Computed values

Q: What does DFT-PBEsol give for monoclinic hafnium(IV) oxide (No. 14) (+2% uniaxial strain along [001])?
A: The frequency of the lowest Γ-point optical mode (negative values denote imaginary frequencies) is 105.3 cm⁻¹, the mean phonon thermal conductivity κ_ph at a temperature of 300 K is 11.59 W/(m·K) and the mean κ_lat of the monoisotopic crystal at T = 300 K is 11.63 W/(m·K).
As measured, unstrained HfO2 (monoclinic, P21/c) has a thermal conductivity of 1.67 W/(m K) (311 K).

Q: What does optB86b-vdW give for MoMg3P4 (No. 31) (-1% uniaxial strain along [100])?
A: The theoretical lowest direct bandgap is 0.901 eV.

Task: estimate the DFT-r2SCAN result for Cd3BeO4 (No. 121).
Answer: theoretical E_gap 0.8 eV

Q: What does DFT-PBEsol give for C2GeSi7 (Imm2)?
A: The mean atomic volume is 16 Å³ per atom.

Task: estimate the MACE-MPA-0 (machine-learned potential) result for GaRhFeZr (No. 216) (+1.5% biaxial strain in the (001) plane, other dimensions held).
Answer: frequency of the lowest Γ-point optical mode (negative values denote imaginary frequencies) 143.0 cm⁻¹

Task: estimate the CHGNet 0.3.0 (machine-learned potential) result for PbAgSeF (No. 129) (-1.5% biaxial strain in the (001) plane, other dimensions held).
Answer: energy difference ΔE with respect to the unstrained lattice 2.697 meV/atom and ⟨σ_∥⟩ (tension positive) -1.422 GPa

Task: estimate the HSE12s result for Ag2GaBSe4 (I-4).
Answer: theoretical E_gap 2.1 eV

Q: What does DFT-PBEsol give for ScAuO2 (P63/mmc) (-1% biaxial strain in the (0001) plane)?
A: The cell length a is 3.181 Å, the cell parameter along the c axis is 12.20 Å, the density is 8.509 g/cm3, the mean nearest-neighbour (NN) spacing is 2.054 Å, the d_min(Au–first shell) is 2.039 Å and the distance from gold to the furthest atom in its first coordination sphere is 2.039 Å.